Computed values

L12 Ni3Pd (Pm-3m), (111) surface, 4.2 Å film
functional: WC
E_vac − E_F: 5.10 eV